## LaSI (Pmmn), no spin
r²SCAN+rVV10 results
E<sub>f</sub>: -2.14 eV per atom

## LaAl<sub>3</sub>O<sub>6</sub> (C2/c, monoclinic)
HSE06 results
calculated VBM–CBM gap: 5.74 eV

## Gd12Al16Si3O48 (R3)
r²SCAN results
bulk modulus B: 172 GPa

## Mg<sub>2</sub>Cu<sub>3</sub>Si(100) surface (P4<sub>1</sub>32, cubic), slab: large
RPBE results
ΔE_H (RPBE): -0.29 eV